First-principles data

Crystal, experiment, Theory, Remark, Result
F-43m ScPtSb(110) on Fm-3m K2S(111), -, r2SCAN+rVV10 with HSE06 band edges, -, VBM of ScPtSb relative to K₂S 2.13 eV; CBM of ScPtSb relative to K₂S -0.45 eV
GaP (110) on top of InGaP₂ (112) [zincblende (110)], -, r2SCAN+rVV10, not checked against measurements, VBM of GaP relative to InGaP₂ -0.19 eV; CBM of GaP relative to InGaP₂ 0.20 eV
CrN (100) on top of CaTe (100), -, r2SCAN+rVV10 with HSE06 band edges, -, VBM of CrN relative to CaTe 0.17 eV; CBM of CrN relative to CaTe -0.24 eV
Fm-3m CaF2(111) on Cmcm KCuO2(010), -, r2SCAN+rVV10 with HSE06 band edges, -, VBM of CaF₂ relative to KCuO₂ -4.92 eV; CBM of CaF₂ relative to KCuO₂ 1.63 eV
I41/amd LuVO4(100) on P42/nmc HfO2(101), -, r2SCAN+rVV10 with HSE06 band edges, -, VBM of LuVO₄ relative to HfO₂ 0.25 eV; CBM of LuVO₄ relative to HfO₂ -1.63 eV
CuBr (110) on top of BAsO₄ (100), -, r2SCAN+rVV10 with HSE06 band edges, -, VBM of CuBr relative to BAsO₄ 5.53 eV; CBM of CuBr relative to BAsO₄ 0.97 eV
AlInP₂ (100) [zincblende (110)] on top of InGaP₂ (100) [zincblende (110)], -, r2SCAN+rVV10 with HSE06 band edges, not checked against measurements, VBM of AlInP₂ relative to InGaP₂ -0.29 eV; CBM of AlInP₂ relative to InGaP₂ 0.12 eV
ZnSe (110) on top of CaNb₂O₆ (100), -, r2SCAN+rVV10 with HSE06 band edges, -, VBM of ZnSe relative to CaNb₂O₆ 1.82 eV; CBM of ZnSe relative to CaNb₂O₆ -1.12 eV
"Ga₂AsP (112) [zincblende (110)] on top of ZnSiAs₂ (110), coincidence cell 2", -, r2SCAN+rVV10 with HSE06 band edges, not checked against measurements, VBM of Ga₂AsP relative to ZnSiAs₂ -0.04 eV; CBM of Ga₂AsP relative to ZnSiAs₂ 0.03 eV
CuGaSe₂ (110) on top of MgTe₂ (110), -, r2SCAN+rVV10 with HSE06 band edges, -, VBM of CuGaSe₂ relative to MgTe₂ -0.01 eV; CBM of CuGaSe₂ relative to MgTe₂ -0.38 eV
"ZnSiAs₂ (110) on top of InGaP₂ (112) [zincblende (110)], coincidence cell 3", -, r2SCAN+rVV10 with HSE06 band edges, not checked against measurements, VBM of ZnSiAs₂ relative to InGaP₂ 0.26 eV; CBM of ZnSiAs₂ relative to InGaP₂ 0.17 eV
BaPdS₂ (110) on top of AgAlSe₂ (110), -, r2SCAN+rVV10 with HSE06 band edges, -, VBM of BaPdS₂ relative to AgAlSe₂ 0.34 eV; CBM of BaPdS₂ relative to AgAlSe₂ -0.77 eV
Ibam SiS2(100) on C2/c Y2SiO5(11-1), -, r2SCAN+rVV10 with HSE06 band edges, -, VBM of SiS₂ relative to Y₂SiO₅ 1.14 eV; CBM of SiS₂ relative to Y₂SiO₅ -1.54 eV
R3m ZrCl2(0001) on Fm-3m YN(100), -, r2SCAN+rVV10 with HSE06 band edges, -, VBM of ZrCl₂ relative to YN -0.42 eV; CBM of ZrCl₂ relative to YN -0.12 eV
rhombohedral Al₂O₃ (0001) on top of GaAs (111)B, "the interface of GaAs with Al2O3: valence band offset = 3.67 eV (GaAs's edge is the higher, film, HR-XPS core-level), conduction band offset = 2.09 eV (Al2O3's edge is the higher, (100) face, ALD film on S-passivated n-GaAs, XPS and energy loss)", r2SCAN+rVV10 with HSE06 band edges, -, VBM of Al₂O₃ relative to GaAs -2.91 eV; CBM of Al₂O₃ relative to GaAs 3.99 eV
SiO₂ (001) (P4₁2₁2) on top of cubic ZnS (100), "the interface of SiO2 with ZnS: valence band offset = 2.8 eV (ZnS's edge is the higher, (111) face)", r2SCAN+rVV10 with HSE06 band edges, -, VBM of SiO₂ relative to ZnS -1.77 eV; CBM of SiO₂ relative to ZnS 2.38 eV